HSE06 gives an O vacancy near the interface of amorphous SiO2 on amorphous InGaZnO4 (model 2) (5.7 Å into the amorphous SiO2 from interface 1) (remark: one site in one model; one charge is only metastable; this method missed its lab check) a (+2/+1) charge transition level above the VBM of amorphous InGaZnO₄ of 2.92 eV.